| Crystal | Space group | Case | Functional | Result |
|---|---|---|---|---|
| MgPdTeO6 | P-31c, no. 163 | electrons | HSE06 + SOC | Seebeck coefficient S at T = 300 K and doping concentration 1e+18 cm⁻³ -729 μV K⁻¹; Seebeck coefficient S at T = 300 K and doping concentration 1e+19 cm⁻³ -530 μV K⁻¹; Seebeck coefficient S at T = 300 K and doping concentration 1e+20 cm⁻³ -334 μV K⁻¹; Seebeck coefficient S at T = 300 K and doping concentration 1e+21 cm⁻³ -147 μV K⁻¹ |
| BaPtS2 | Cmcm, no. 63 | holes | HSE06 + SOC | Seebeck coefficient S at T = 900 K and doping concentration 1e+18 cm⁻³ 292 μV K⁻¹; Seebeck coefficient S at T = 900 K and doping concentration 1e+19 cm⁻³ 514 μV K⁻¹; Seebeck coefficient S at T = 900 K and doping concentration 1e+20 cm⁻³ 326 μV K⁻¹; Seebeck coefficient S at T = 900 K and doping concentration 1e+21 cm⁻³ 124 μV K⁻¹ |